crystal	space group	theory	E<sub>f</sub> [eV/atom]	observed
SrNi<sub>2</sub>GeP	P4/nmm	r2SCAN meta-GGA	-0.68	-
AsSeBr	P3m1	r2SCAN+rVV10	-0.29	-
NpFe<sub>4</sub>Al<sub>8</sub> intermetallic	I4/mmm	r2SCAN meta-GGA	-0.33	-
silicon(IV) oxide	I4/mmm	r2SCAN meta-GGA	-3.00	SiO2 (α quartz, P3121): formation enthalpy = -911 kJ/mol (298.15 K)